DFT results

calcite-type VBO3, at 600 K
functional: r2SCAN+U
lattice heat conductivity: 14 W/m·K
k_L (no isotope scattering): 15 W/m·K
lattice thermal conductivity including grain-boundary scattering (100 nm grains): 11 W/m·K
thermal diffusivity due to phonons: 3.7 mm²/s
heat capacity at constant volume (C_v): 3.87 MJ/(m³ K)
mode-heat-capacity-weighted average anharmonic linewidth as a percentage of frequency: 1.4

MgIrO4 (space group Pnc2, no. 30), at 600 K
functional: r2SCAN
lattice heat conductivity: 9.3 W/m·K
k_L (no isotope scattering): 9.3 W/m·K
lattice thermal conductivity including grain-boundary scattering (100 nm grains): 6.4 W/m·K
thermal diffusivity due to phonons: 2.6 mm²/s
heat capacity at constant volume (C_v): 3.55 MJ/(m³ K)
mode-heat-capacity-weighted average anharmonic linewidth as a percentage of frequency: 2.1

InAl2As3 (space group Cc, no. 9), at 300 K
functional: r2SCAN+rVV10
lattice heat conductivity: 21 W/m·K
k_L (no isotope scattering): 21 W/m·K
lattice thermal conductivity including grain-boundary scattering (100 nm grains): 6.7 W/m·K
thermal diffusivity due to phonons: 13 mm²/s
heat capacity at constant volume (C_v): 1.54 MJ/(m³ K)
mode-heat-capacity-weighted average anharmonic linewidth as a percentage of frequency: 0.37

In2S5 (space group Cc, no. 9), at 300 K
functional: r2SCAN+rVV10
lattice heat conductivity: 0.77 W/m·K
k_L (no isotope scattering): 0.77 W/m·K
lattice thermal conductivity including grain-boundary scattering (100 nm grains): 0.69 W/m·K
thermal diffusivity due to phonons: 0.49 mm²/s
heat capacity at constant volume (C_v): 1.59 MJ/(m³ K)
mode-heat-capacity-weighted average anharmonic linewidth as a percentage of frequency: 4.6

ZnIn2TeSe3 (space group P1, no. 1), at 600 K
functional: r2SCAN+rVV10
lattice heat conductivity: 2.2 W/m·K
k_L (no isotope scattering): 2.2 W/m·K
lattice thermal conductivity including grain-boundary scattering (100 nm grains): 1.5 W/m·K
thermal diffusivity due to phonons: 1.5 mm²/s
heat capacity at constant volume (C_v): 1.44 MJ/(m³ K)
mode-heat-capacity-weighted average anharmonic linewidth as a percentage of frequency: 2.5

Ca2Cu3O5 (space group Cmmm, no. 65), at 300 K
functional: r2SCAN
lattice heat conductivity: 6.6 W/m·K
k_L (no isotope scattering): 6.6 W/m·K
lattice thermal conductivity including grain-boundary scattering (100 nm grains): 5.4 W/m·K
thermal diffusivity due to phonons: 2.3 mm²/s
heat capacity at constant volume (C_v): 2.92 MJ/(m³ K)
mode-heat-capacity-weighted average anharmonic linewidth as a percentage of frequency: 3.4

SnSi2O6 (space group C2/c, no. 15), at 600 K
functional: r2SCAN
lattice heat conductivity: 6.1 W/m·K
k_L (no isotope scattering): 6.1 W/m·K
lattice thermal conductivity including grain-boundary scattering (100 nm grains): 4.4 W/m·K
thermal diffusivity due to phonons: 2.1 mm²/s
heat capacity at constant volume (C_v): 2.94 MJ/(m³ K)
mode-heat-capacity-weighted average anharmonic linewidth as a percentage of frequency: 2.6

Ca5Ge2P6 (space group Pbam, no. 55), at 300 K
functional: r2SCAN
lattice heat conductivity: 3.4 W/m·K
k_L (no isotope scattering): 3.4 W/m·K
lattice thermal conductivity including grain-boundary scattering (100 nm grains): 2.6 W/m·K
thermal diffusivity due to phonons: 2.0 mm²/s
heat capacity at constant volume (C_v): 1.70 MJ/(m³ K)
mode-heat-capacity-weighted average anharmonic linewidth as a percentage of frequency: 1.5